| formula | symmetry | system | theory | result |
|---|---|---|---|---|
| L10 CoPt(110) surface | #123 | 3.8 Å film | GGA-PBE | D(E) averaged from about 0.2 eV below to about 0.2 eV above E$_F$ 1.521 states/eV per atom; degree of spin polarisation around E$_F$ -73.63 %; max. atomic spin moment m$_s$ 2.037 μB |
| MgAl | R-3m | (10-10) surface, 5.3 Å film | DFT-LDA | D(E) averaged from about 0.2 eV below to about 0.2 eV above E$_F$ 0.423 states/eV per atom |
| TiNbAlC | P-3m1 | (11-20) surface, 7.7 Å film | r2SCAN meta-GGA | D(E) averaged from about 0.2 eV below to about 0.2 eV above E$_F$ 0.599 states/eV per atom |
| SrZnAlSi$_2$(11$\bar{2}$0) surface | #156 | 4.2 Å film | GGA-PBE | D(E) averaged from about 0.2 eV below to about 0.2 eV above E$_F$ 1.041 states/eV per atom |
| In$_6$Al(100) surface | #12 | 5.8 Å film | GGA-PBE | D(E) averaged from about 0.2 eV below to about 0.2 eV above E$_F$ 0.526 states/eV per atom |
| TiVO$_4$(100) surface | #113 | 4.6 Å film | r2SCAN meta-GGA | D(E) averaged from about 0.2 eV below to about 0.2 eV above E$_F$ 0.249 states/eV per atom; degree of spin polarisation around E$_F$ 100 %; max. atomic spin moment m$_s$ 0.943 μB |
| Co$_2$CSe(100) surface | #31 | 5.6 Å film | PW91 | D(E) averaged from about 0.2 eV below to about 0.2 eV above E$_F$ 0.987 states/eV per atom |
| Co$_2$NiCu(100) surface | #139 | 3.4 Å film | GGA-PBEsol | D(E) averaged from about 0.2 eV below to about 0.2 eV above E$_F$ 1.154 states/eV per atom; degree of spin polarisation around E$_F$ -72.37 %; max. atomic spin moment m$_s$ 1.815 μB |
| LiAl$_3$ | - | film with its surfaces parallel to the (100) planes, about 10 Å thick, with In for the outermost Al | GGA-PBE | D(E) averaged from about 0.2 eV below to about 0.2 eV above E$_F$ 0.365 states/eV per atom |
| Co$_2$PBr | #187 | - | GGA-PBEsol | D(E) averaged from about 0.2 eV below to about 0.2 eV above E$_F$ 0.510 states/eV per atom; mean Fermi speed 2.113 10⁵ m/s |
| ordered Si$_{1.5}$Ge$_{0.5}$C(100) surface | #119 | 8.2 Å film | revPBE+D3(BJ) | D(E) averaged from about 0.2 eV below to about 0.2 eV above E$_F$ 0.180 states/eV per atom |
| NiAs-type chromium(II) telluride(10$\bar{1}$0) surface | - | 7.0 Å film | GGA-PBEsol | D(E) averaged from about 0.2 eV below to about 0.2 eV above E$_F$ 0.470 states/eV per atom; degree of spin polarisation around E$_F$ 25.74 %; max. atomic spin moment m$_s$ 3.569 μB |